DFT results

formula  space group  system  method  remark  result
wurtzite ZnO  P63mc  As on Zn's site, net spin 0 μB at charge +3 and 1 μB at charge +2  DFT-HSE06  one charge is never the lowest (negative U); from an extrapolated curve; such barriers missed their lab check, and real ones can be far lower  electron capture barrier E<sub>b</sub> (classical, CCD, initial charge state q = +3) 0.12 eV; E<sub>b</sub> (Marcus), electron capture, q = +3 0.16 eV; E<sub>b</sub> (Marcus), hole capture, q = +2 0.16 eV
unmodified (001) face of monoclinic-phase HfO<sub>2</sub>  -  etch step Br2(g) → Br (on 1 Hf and 1 O) + Br (on 2 Hf), with the surface's Hf-O formed, and Hf-O parted (Br2 breaking its Br-Br bond), 1.06 nm² surface cell  r2SCAN+rVV10  the saddle covers only a later part of the step; the surface is metastable, as it has a lower form  Br–Br distance at the saddle point, bond broken by the reaction 3.44 Å; lower limit of the imaginary vibrational frequency at the transition state 57 1/cm